PtZn2Al (P63/mmc), V(Al)[0] center, 32-atom simulation cell by PBEsol => DOS near E_F (about ±0.4 eV) 0.268 states/eV per atom